{"formula": "B2NP", "sg": "P-6m2", "case": "at 2 GPa", "xc": "r2SCAN+D3(BJ)", "atomic volume [A^3/atom]": 12.4}